Simulation summary

## Ta2CuPdAl2 [C2/m]
r²SCAN results
remark: without LO-TO splitting
highest zone-center phonon frequency: 497 cm-1

## SiTe2 [Ibam], +0.75% biaxial strain in the (001) plane
r2SCAN+D3(BJ) results
remark: without LO-TO splitting
highest zone-center phonon frequency: 413 cm-1

## Pt$_{4}$S$_{7}$Te [R3m]
LDA results
remark: without LO-TO splitting
highest zone-center phonon frequency: 353 cm-1

## BiSbAlS4Cl [Cm]
HSE06+D3(BJ) results
remark: without LO-TO splitting
highest zone-center phonon frequency: 370 cm-1

## PtPdPb [C2/m]
PBEsol results
remark: without LO-TO splitting
highest zone-center phonon frequency: 153 cm-1

## SrZrP$_{2}$O$_{8}$ [C2/m]
r²SCAN results
remark: without LO-TO splitting
highest zone-center phonon frequency: 1205 cm-1

## Fe3Si [Fm-3m]
PET-OMat-S (machine-learned potential) results
remark: without LO-TO splitting
highest zone-center phonon frequency: 337 cm-1

## Cs2CaCl2I2 [I4/mmm], -1.5% uniaxial strain along [100]
PBEsol results
remark: without LO-TO splitting
highest zone-center phonon frequency: 273 cm-1

## Sn$_{2}$Pb$_{2}$SSe$_{2}$Te [Pmm2]
LDA results
remark: without LO-TO splitting
highest zone-center phonon frequency: 187 cm-1

## AcCuSeO6 [P312]
r²SCAN results
remark: without LO-TO splitting
highest zone-center phonon frequency: 714 cm-1

## Ca$_{2}$Ni$_{3}$Au [R-3m]
PBEsol results
remark: without LO-TO splitting
highest zone-center phonon frequency: 240 cm-1

## LaScZn2 [Fm-3m]
PBEsol results
remark: without LO-TO splitting
highest zone-center phonon frequency: 169 cm-1